We ran PBEsol+DMFT on MoGeO2 (space group C2/m) (biaxial ε∥ = -3%, (010) plane) and found that its largest persistent d-electron local moment in the paramagnet is 0.111 μB, its largest instantaneous d-shell magnetic moment is 1.624 μB and its quasiparticle mass enhancement is 1.128.

When AlAuTi (space group F-43m) (at the lattice parameters of HfAuAl) is calculated with PBEsol+DMFT, the largest persistent d-electron local moment in the paramagnet is 0.052 μB and the largest instantaneous d-shell magnetic moment is 1.650 μB.

We ran PBEsol+DMFT on Ru4V3Sc (space group P4/mmm) and found that its largest persistent d-electron local moment in the paramagnet is 0.384 μB, its largest instantaneous d-shell magnetic moment is 1.889 μB and its quasiparticle mass enhancement is 1.319.

When VHfSe2Te2 (space group P-6m2) is calculated with PBEsol+DMFT, the largest persistent d-electron local moment in the paramagnet is 0.959 μB, the largest instantaneous d-shell magnetic moment is 2.036 μB and the quasiparticle mass enhancement is 1.738.